Simulation summary

We ran r2SCAN+rVV10 on GeSc2STe3 in R3m (-1% biaxial strain in the (0001) plane) and found that its lattice constant a is 3.895 Å, its lattice constant c is 41.20 Å, its density is 5.314 g/cm³, its mean distance to the nearest neighbour is 2.748 Å, its shortest distance from Sc to its first shell of neighbours is 2.706 Å and its longest distance from Sc to its first shell of neighbours is 2.840 Å.
When Hg4ZnS4Se in R3m is calculated with r²SCAN, the lattice constant a is 4.148 Å, the lattice constant c is 51.01 Å, the density is 7.045 g/cm³ and the mean distance to the nearest neighbour is 2.500 Å.
We ran r²SCAN on Ga5PN3Sb in Imm2 and found that its density of states within about 0.2 eV of the Fermi level is 0.157 states/eV per atom.
When SrCaCd4Se6 in C2 is calculated with HSE06, the calculated band gap is 1.7 eV.
When Sr2YLuAg2Se6 in Cm is calculated with HSE06, the calculated band gap is 1.5 eV.
When Zr4RuCu in Cmmm is calculated with HSE06, the elastic Debye temperature is 349.1 K.
When Ca3SeTe2 in P-3m1 is calculated with HSE06+BSE, the refractive index at 589 nm with excitons is 2.804.
We ran r2SCAN+SOC on Zr3Sb2 in R-3m and found that its volume is 25 Å³/atom.